[r²SCAN+rVV10] restructured amorphous Si3N4 surface with F and NH, at a HF coverage of 0.9 nm⁻², 1.16 nm² surface cell (remark: a rebuilt layer, which a real surface needn't reach; from a provisional projection; one patch of a glass that a learned potential made): ⟨ICOHP⟩ of F–Si bonds, added F bound to 1 Si = -8.86 eV, ⟨ICOBI⟩(F–Si), added F, CN_Si = 1 = 0.63